Calculated properties

Co3Fe3Si2 (space group R3m); r2SCAN+DMFT at 600 K with a fixed double counting, paramagnetic, with an assumed rate for phonons; ρ(T = 600 K) calculated within DMFT: 173.5 uOhm cm; DMFT thermopower in the paramagnetic state at 600 K: -37 μV/K
Sc2C (space group P-3m1); r2SCAN+D4; elastic shear modulus: 35 GPa; E-modulus: 92 GPa
Au4Pd2Sr(110) (space group I4/mmm); DFT-r2SCAN; surface formation energy: 1.0 J/m^2
Ca5Sn3O (space group I4/mcm); DFT-HSE06; calculated electronic band gap: 0.0 eV
RuV2Ge (space group F-43m); DFT-r2SCAN; maximum local moment m_max: 1.87 μB; saturation magnetic polarisation Js: 0.41 T; abs(P(EF)): 87 %; energy by which FM order is favored over the best competing order: 57 meV per magnetic atom
ZnSrSb2 (space group Pnma); DFT-r2SCAN; incompressibility: 40 GPa
Hf4CO (space group R-3m), (0001) surface; r2SCAN+rVV10; surface formation energy: 1.3 J/m^2
TbHTe (space group P-6m2); DFT-r2SCAN; volumetric mass density: 8.09 g/cm³; energy relative to competing phases: -103 meV/atom
Cd2TeS (space group P3m1); AMSET without the carriers' screening of phonons (r2SCAN's bands fitted to HSE06's, with spin-orbit coupling); p-type carrier mobility at 900 K computed with AMSET: 14 cm² V⁻¹ s⁻¹; maximum p-type power factor at 900 K from AMSET: 6.1 μW/(cm K²); AMSET thermopower at 900 K for 10¹⁹ cm⁻³ hole doping: 363 μV/K; maximum p-type thermoelectric figure of merit at 900 K (assumed κL): 0.44; AMSET hole mobility along the second-best axis at 900 K: 21 cm² V⁻¹ s⁻¹; 1/τ_POP (holes, pure crystal, 900 K): 221.0 per ps
Hf3ZrC4 (space group Pm-3m), element: Hf; a learned potential, harmonic, on a structure that the potential relaxed and DFT didn't; lowest zone-center optical phonon frequency (MLIP, imaginary shown as negative): 152 cm^-1; highest Γ-point phonon frequency without LO-TO splitting (machine-learning potential): 588 cm^-1; lowest cell-doubling zone-boundary phonon frequency (MLIP, imaginary modes shown as negative): 112 cm^-1; largest imaginary phonon frequency from a machine-learning potential (given as negative, 0 if none): 0 cm^-1; MLIP maximum phonon frequency: 701 cm^-1; average phonon frequency from a machine-learning interatomic potential: 371 cm^-1
TaSrF7 (space group P21/m); DFT-r2SCAN; atomic volume: 13 Å^3/atom
Cd5Ag5Sr2 (space group Cmmm); DFT-r2SCAN; incompressibility: 59 GPa
Au2Ca5 (space group C2/c); DFT-r2SCAN; formation energy per atom: -0.6 eV atom⁻¹
AlGa4Ir (space group I4/mcm); Eliashberg theory (on r2SCAN's linear response, with PBEsol's spin-orbit correction); γ (r2SCAN, with SOC correction if any): 11.74 mJ/(mol K²); anisotropic Migdal–Eliashberg critical temperature Tc (r²SCAN, SOC-corrected where applicable): 8.8 K; electron-phonon coupling strength from r²SCAN with any correction for spin-orbit interaction: 0.99; r2SCAN superconducting transition temperature from isotropic Eliashberg theory including any spin-orbit correction: 8.5 K; relative width of the superconducting gap distribution on the Fermi surface in r2SCAN, with any spin-orbit coupling correction: 37 %; defect-free London length λL calculated with r2SCAN, including the spin-orbit correction if any: 88 nm
HfMgN2 (space group I41/amd); r2SCAN, of the electrons alone, at long wavelengths; optical anisotropy Δn: 0.100; index of refraction: 2.728
SnMnZnO4 (space group P4122); r2SCAN+U; incompressibility: 154 GPa